First-principles data

* BaSi2 (barium silicide) (P6/mmm), (11-20) face, 8.2 Å film: PBEsol surface energy γ 0.52 J m⁻²
* Li4SiCPN3 (Amm2): vdW-DF-cx direction-averaged hole mass mh (harmonic mean) 0.881 m0